tetragonal Fe-Pd-Ag compound FePd12Ag3 (space group P4/mmm, #123) / r2SCAN meta-GGA / ΔEf: -0.06 eV/atom
Zr3PdAu2Al3 (space group P-62m) / r2SCAN meta-GGA / intraband plasma frequency: 2.60 eV / vF,rms: 3.93 ×10⁵ m/s / ρ0λ product: 29.5 ×10⁻¹⁶ Ω m² / minimum plasma frequency: 2.14 eV / maximum plasma frequency: 3.34 eV / product of bulk resistivity and mean free path (ρ0λ) along the optimal axis: 19.1 ×10⁻¹⁶ Ω m²